Relaxed structures from a DFT study of one In atom on free-standing pristine graphene, at 6% biaxial tension

They can include metastable forms and reference structures, such as a clean host or a free molecule. Learned potentials proposed many of the starting structures, and made any amorphous part.

A slab (C72In), relaxed in r2SCAN+rVV10:
73
Lattice="15.6122 0 0 -7.8061 13.5206 0 0 0 14" pbc="T T F"
C 1.311 0.778 5.808
C 3.908 0.773 5.818
C 6.506 0.771 5.819
C 9.104 0.771 5.819
C 11.702 0.773 5.818
C 14.299 0.778 5.809
C -0.001 1.536 5.809
C 2.611 1.53 5.817
C 5.206 1.524 5.819
C 7.805 1.524 5.819
C 10.403 1.524 5.819
C 12.998 1.53 5.817
C -0.001 3.038 5.817
C 2.605 3.03 5.818
C 5.205 3.026 5.819
C 7.805 3.025 5.82
C 10.405 3.026 5.82
C 13.005 3.03 5.819
C -1.304 3.783 5.819
C 1.302 3.783 5.818
C 3.904 3.779 5.819
C 6.504 3.777 5.819
C 9.105 3.777 5.82
C 11.705 3.779 5.82
C -1.303 5.282 5.819
C 1.301 5.282 5.819
C 3.902 5.281 5.819
C 6.504 5.278 5.819
C 9.106 5.278 5.82
C 11.707 5.28 5.82
C -2.605 6.032 5.82
C -0.001 6.032 5.82
C 2.602 6.032 5.819
C 5.203 6.03 5.819
C 7.804 6.029 5.819
C 10.407 6.03 5.82
C -2.603 7.532 5.82
C -0.001 7.533 5.82
C 2.601 7.532 5.819
C 5.201 7.53 5.819
C 7.805 7.529 5.819
C 10.408 7.53 5.819
C -3.904 8.282 5.819
C -1.302 8.284 5.82
C 1.3 8.284 5.819
C 3.901 8.281 5.819
C 6.503 8.28 5.818
C 9.106 8.28 5.819
C -3.902 9.783 5.819
C -1.301 9.785 5.819
C 1.299 9.785 5.819
C 3.899 9.783 5.819
C 6.502 9.779 5.817
C 9.108 9.779 5.817
C -5.201 10.532 5.817
C -2.602 10.536 5.819
C -0.002 10.537 5.819
C 2.599 10.536 5.819
C 5.198 10.532 5.817
C 7.805 10.524 5.816
C -5.194 12.033 5.816
C -2.6 12.038 5.819
C -0.001 12.039 5.819
C 2.598 12.038 5.819
C 5.192 12.032 5.816
C 7.805 12.026 5.808
C -6.496 12.784 5.808
C -3.898 12.789 5.818
C -1.301 12.791 5.819
C 1.298 12.791 5.819
C 3.895 12.789 5.818
C 6.493 12.784 5.808
In -0.001 0.017 8.192

A slab (C72In), relaxed in r2SCAN+rVV10:
73
Lattice="15.6122 0 0 -7.8061 13.5206 0 0 0 14" pbc="T T F"
C 1.291 0.723 5.806
C 3.904 0.73 5.816
C 6.498 0.735 5.814
C 9.097 0.736 5.81
C 11.696 0.735 5.809
C 14.29 0.73 5.81
C -0.022 1.48 5.806
C 2.602 1.481 5.809
C 5.2 1.486 5.817
C 7.797 1.488 5.813
C 10.396 1.487 5.81
C 12.993 1.485 5.811
C -0.021 2.996 5.81
C 2.603 2.996 5.812
C 5.2 2.991 5.819
C 7.798 2.989 5.814
C 10.396 2.989 5.811
C 12.994 2.991 5.813
C -1.322 3.747 5.816
C 3.904 3.747 5.821
C 6.498 3.742 5.817
C 9.097 3.741 5.812
C 11.695 3.741 5.812
C 1.291 3.753 5.812
C -1.315 5.248 5.816
C 3.898 5.248 5.82
C 6.497 5.244 5.815
C 9.097 5.243 5.811
C 11.698 5.244 5.812
C 1.291 5.255 5.82
C -2.615 5.996 5.813
C -0.012 6 5.818
C 2.594 6 5.82
C 5.196 5.996 5.817
C 7.796 5.994 5.812
C 10.397 5.994 5.81
C -2.613 7.498 5.812
C -0.011 7.499 5.816
C 2.593 7.5 5.816
C 5.195 7.498 5.813
C 7.796 7.496 5.809
C 10.398 7.496 5.808
C -3.914 8.247 5.809
C -1.313 8.249 5.812
C 1.291 8.249 5.815
C 3.894 8.249 5.813
C 6.495 8.247 5.81
C 9.096 8.246 5.808
C -3.912 9.748 5.809
C -1.311 9.75 5.811
C 3.893 9.749 5.809
C 6.494 9.748 5.808
C 9.097 9.747 5.807
C 1.291 9.75 5.811
C -5.214 10.497 5.808
C -2.612 10.499 5.81
C -0.011 10.501 5.81
C 2.591 10.501 5.809
C 5.193 10.499 5.808
C 7.795 10.497 5.807
C -5.212 11.997 5.81
C -2.61 12 5.811
C -0.009 12.002 5.81
C 2.591 12.002 5.808
C 5.192 12 5.807
C 7.794 11.997 5.808
C -6.516 12.741 5.81
C -3.909 12.749 5.813
C 6.49 12.749 5.808
C -1.31 12.753 5.812
C 1.29 12.754 5.809
C 3.891 12.753 5.808
In 1.292 2.237 8.194
